Compound, Symmetry, Functional, Average volume per atom [A^3/atom]
Pb2Ge3, Imma, DFT-PBEsol, 30